Calculations on holes in MgCd3Te4 (P-43m) with HSE06 + spin-orbit coupling yield a peak τ-scaled power factor σS²/τ at 300 K of 6.4 ×10¹⁰ W/(m K² s), a peak τ-scaled power factor σS²/τ at 600 K of 18 ×10¹⁰ W/(m K² s) and a peak τ-scaled power factor σS²/τ at 900 K of 34 ×10¹⁰ W/(m K² s).
With r2SCAN + spin-orbit coupling, we obtain for negative charge carriers (e⁻) in Bi₂Pt₃S₂ (I2₁3) (remark: The undoped crystal's own electrons and holes change the coefficient by 10 μV/K or more up to 10²¹ per cm³ at 300 K, up to 10²¹ at 600 K and up to 10²¹ at 900 K, and the second set's often at heavier doping and lower temperature too. Those values hang on the overlap, and on giving electrons and holes the same relaxation time. r2SCAN can close a real gap) a peak τ-scaled power factor σS²/τ at 300 K of 1.5 ×10¹⁰ W/(m K² s), a peak τ-scaled power factor σS²/τ at 600 K of 2.6 ×10¹⁰ W/(m K² s) and a peak τ-scaled power factor σS²/τ at 900 K of 2.3 ×10¹⁰ W/(m K² s).
Calculations on negative charge carriers (e⁻) in SrRb₂P₂O₇ (C2/c) with r2SCAN + spin-orbit coupling yield a peak τ-scaled power factor σS²/τ at 300 K of 3.0 ×10¹⁰ W/(m K² s), a peak τ-scaled power factor σS²/τ at 600 K of 8.4 ×10¹⁰ W/(m K² s) and a peak τ-scaled power factor σS²/τ at 900 K of 14 ×10¹⁰ W/(m K² s).
With r2SCAN + spin-orbit coupling, we obtain for negative charge carriers (e⁻) in BeHg₃Se₄ (I4̄2m) (remark: The undoped crystal's own electrons and holes change the coefficient by 10 μV/K or more up to 10¹⁸ per cm³ at 600 K and up to 10¹⁸ at 900 K, and the second set's often at heavier doping and lower temperature too. Those values hang on the gap, and on giving electrons and holes the same relaxation time. r2SCAN usually makes a gap too narrow. HSE06 gives these bands a gap of 0.71 eV) a peak τ-scaled power factor σS²/τ at 300 K of 0.73 ×10¹⁰ W/(m K² s), a peak τ-scaled power factor σS²/τ at 600 K of 2.2 ×10¹⁰ W/(m K² s) and a peak τ-scaled power factor σS²/τ at 900 K of 4.2 ×10¹⁰ W/(m K² s).
With r2SCAN + spin-orbit coupling, we obtain for holes in SnP2O7 (P-1) (remark: The holes are so heavy that they may hop rather than move in bands, which the calculation assumes) a peak τ-scaled power factor σS²/τ at 300 K of 7.5 ×10¹⁰ W/(m K² s), a peak τ-scaled power factor σS²/τ at 600 K of 9.3 ×10¹⁰ W/(m K² s) and a peak τ-scaled power factor σS²/τ at 900 K of 9.2 ×10¹⁰ W/(m K² s).
With r2SCAN + spin-orbit coupling, we obtain for electrons in Ba3Sn2O7 (I4/mmm) a peak τ-scaled power factor σS²/τ at 300 K of 2.7 ×10¹⁰ W/(m K² s), a peak τ-scaled power factor σS²/τ at 600 K of 7.6 ×10¹⁰ W/(m K² s) and a peak τ-scaled power factor σS²/τ at 900 K of 13 ×10¹⁰ W/(m K² s).
With HSE06 + spin-orbit coupling, we obtain for holes in GaZn₂CuTe₄ (I4̄2m) a peak τ-scaled power factor σS²/τ at 300 K of 5.3 ×10¹⁰ W/(m K² s), a peak τ-scaled power factor σS²/τ at 600 K of 16 ×10¹⁰ W/(m K² s) and a peak τ-scaled power factor σS²/τ at 900 K of 31 ×10¹⁰ W/(m K² s).
Calculations on holes in Na₃NpO₆H₂ (Fdd2) with r2SCAN + spin-orbit coupling (remark: The undoped crystal's own electrons and holes change the coefficient by 10 μV/K or more up to 10¹⁸ per cm³ at 900 K, and the second set's often at heavier doping and lower temperature too. Those values hang on the gap, and on giving electrons and holes the same relaxation time. r2SCAN usually makes a gap too narrow. HSE06 gives these bands a gap of 3.14 eV; The holes are so heavy that they may hop rather than move in bands, which the calculation assumes) yield a peak τ-scaled power factor σS²/τ at 300 K of 4.2 ×10¹⁰ W/(m K² s), a peak τ-scaled power factor σS²/τ at 600 K of 3.9 ×10¹⁰ W/(m K² s) and a peak τ-scaled power factor σS²/τ at 900 K of 3.4 ×10¹⁰ W/(m K² s).